Calculated properties

- Hf3TiN2 (Cc), Bi substituting for Ti, 1 in 6: PBE substitution energy 3.80 eV
- Mg₃Ru₂(0 0 1) surface (No. 213), 6.9 Å film: PBEsol work function 3.91 eV
- Li5LaSi4 (P4/m): MACE-MPA-0 (machine-learned potential) formation energy -0.11 eV/atom
- FePtNi₂ (No. 47): PBE theoretical band gap 0.00 eV